Calculated properties

r²SCAN gives CuZrO3 in P-1 a maximum local moment m_max of 0.60 μ_B and a net magnetization of 0.00 T.

r²SCAN gives niobium tungsten sulfide (NbWS₄) in P6̄m2 an E_form of -1.0 eV per atom.

r²SCAN predicts that strontium scandium oxide (SrScO) in Cmcm has a crystallographic density Dx of 3.28 g/cm³, an energy above the convex hull of competing phases of 246 meV atom⁻¹, an atomization energy per atom of 4.79 eV per atom and a DOS at EF of 0.64 per eV per atom.

r2SCAN+rVV10 predicts that Mn3RuGaSb5 in P3m1 has an E_form of -0.2 eV per atom.

r²SCAN gives zirconium nitride fluoride in F4̄3m a magnetic moment of 0.0 μ_B/atom.

r²SCAN gives ordered Ba₀.₇₅Ca₀.₂₅O in Amm2 an E_form of -2.8 eV per atom.

r2SCAN+rVV10 gives F2 O1 Pt1 in Pbcn a cell volume per atom of 11 Å3/atom.

r²SCAN predicts that Mg₂ZrAu intermetallic in C2/m has a crystallographic density Dx of 6.76 g/cm³, an energy above the convex hull of competing phases of 82 meV atom⁻¹, an atomization energy per atom of 3.47 eV per atom and a DOS at EF of 0.45 per eV per atom.

r2SCAN+rVV10 predicts that zinc gallium hafnium sulfide (ZnGa₂HfS₆) in P1̄ has a calculated min. direct gap of 1.46 eV.

r2SCAN+rVV10 predicts that BiNiO2F in Cc has an E_form of -1.6 eV per atom.

r²SCAN gives VMoP2 in P-6m2 a rigidity modulus of 133 GPa and a tensile modulus of 327 GPa.

r2SCAN+rVV10 gives LiZn2ScS4 in P3m1 a crystallographic density Dx of 3.30 g/cm³ and an atomization energy per atom of 4.12 eV per atom.

r2SCAN+U+rVV10 gives Cu2PdO3 in Cccm a cell volume per atom of 11 Å3/atom.

r2SCAN+U+rVV10 predicts that thallium iron iodide (Tl₃FeI₅) in Pmma has a rigidity modulus of 9 GPa and a tensile modulus of 23 GPa.

r2SCAN+rVV10 gives Ta₃Al₃Bi₄ intermetallic in P4/mmm a magnetic moment of 0.0 μ_B/atom.

r²SCAN gives ScFe₄Be₈ intermetallic in I4/mmm a magnetic moment of 0.6 μ_B/atom.

r²SCAN predicts that scandium hafnium silicide (ScHfSi) in Pmc2₁ has a calculated energy band gap of 0.0 eV.

r²SCAN gives hafnium platinum gold silicide (Hf₄PtAu₂Si) in Amm2 a magnetic moment of 0.0 μ_B/atom.

r2SCAN+U predicts that FeMoO3 in C2/m has a crystallographic density Dx of 5.43 g/cm³ and an energy above the convex hull of competing phases of 28 meV atom⁻¹.

r²SCAN gives the (11-21) surface of Pd2Si in P-62m a specific surface energy of 1.5 J m⁻².

r²SCAN gives yttrium platinum germanide (Y₂PtGe) in P2₁/m a crystallographic density Dx of 8.10 g/cm³, an energy above the convex hull of competing phases of -15 meV atom⁻¹, an atomization energy per atom of 5.65 eV per atom and a DOS at EF of 0.18 per eV per atom.

r2SCAN+DMFT at 600 K with a fixed double counting, paramagnetic predicts that BaTi2Bi2 in I4/mmm (double counting: fixed, bands: r2scan, kelvin: 600) has a gap in the paramagnetic DMFT spectral function of 0.0 eV, a largest screened local moment along one axis from paramagnetic DMFT of 0.62 μ_B and a highest DMFT-calculated instantaneous local moment along the quantization axis of 1.72 μ_B.

r²SCAN gives Ni₂Pd₂Pt intermetallic in R3̄m a B0 of 196 GPa.

r2SCAN+DMFT at 600 K with a fixed double counting, paramagnetic gives V3Mn2C4 in P-3m1 (double counting: fixed, bands: r2scan, kelvin: 600) a gap in the paramagnetic DMFT spectral function of 0.0 eV, a largest screened local moment along one axis from paramagnetic DMFT of 1.14 μ_B and a highest DMFT-calculated instantaneous local moment along the quantization axis of 2.24 μ_B.